DFT results

Compound, System, Theory, Remark, Stable charge with the Fermi level at the VBM of amorphous InGaZn4O7 [e], Stable charge with the Fermi level at the CBM of amorphous InGaZn4O7 [e]
Ga_i near the a-Al2O3/a-InGaZn4O7 interface, "0.2 Å into the amorphous Al2O3 from interface 1, bonded to 4 O at charge +3, bonded to 3 O + 2 Zn at charge +1", TASK, one site in one model; shallow levels aren't counted; includes a wider rearrangement of the stack; the defect moves or rebonds away from this site; its depth differs with its charge, 3, 1